Computed values

crystal  case  method  result
aqueous species In(C2H5O7P2)(OH)(H2O)3⁻  octahedral, singlet, ligand bound by 2 phosphoryl O, protonated at alcohol O and phosphoryl O; ligand, in any protonation state: 1-hydroxyethane-1,1-diphosphonate  B3LYP-D4/C-PCM with no outer waters  highest harmonic vibrational frequency 3812 1/cm
reaction Ru(C2H5)Cp(CO)* → RuCp(CO)* + C2H5* on Ru(0001)  -  RPBE//rev-vdW-DF2  activation energy from the adsorbed reactant 0.36 eV